Task: estimate the r2SCAN+rVV10 result for the etch step (*O)3Si(OH) + HCl(g) → (*O)2SiCl(OH) + *OH (HCl breaking the Si-O back bond) on α-cristobalite SiO2(101) with 4.9 single silanols per nm² (1.63 nm² cell).
Answer: bond length of the newly formed Si–Cl bond in the product state 2.07 Å and bond length of the newly formed O–H bond in the product state 0.96 Å

Q: What does r2SCAN+rVV10 give for the etch step (*Si)GeCl3 → *SiCl + GeCl2(g) (GeCl2 leaving; once the site has reacted with 2 Cl2; Ge in place of the reacting Si atom) on mono-Cl-terminated Si(100)-(2×1) (one Cl bonded to each dimer atom) (lateral cell area of 1.18 nm²) (remark: includes the strain of a crowded layer)?
A: The bond length of the newly formed Si–Cl bond in the product state is 2.05 Å.

Q: What does r2SCAN+rVV10 give for the etch step (*N)2(*NH)Si(NH2) + HCl(g) → (*N)2(*NH)SiCl + NH3(g) (HCl replacing NH2) on β-Si3N4(0001) with 6.0 × 10^14 cm⁻² NH2 and 6.0 × 10^14 cm⁻² NH (lateral cell area of 1.50 nm²)?
A: The bond length of the newly formed Si–Cl bond in the product state is 2.11 Å.

Task: estimate the r2SCAN+rVV10 result for the reaction Si-H* + SiHCl3 → Si-Cl* + SiH2Cl2 on H-terminated Si0.5Ge0.5(100)-(2×1) (one H per dimer atom) (lateral cell area: 1.22 nm²) (remark: one random arrangement of the alloy).
Answer: d(Si–Cl) of the new bond in the product 2.08 Å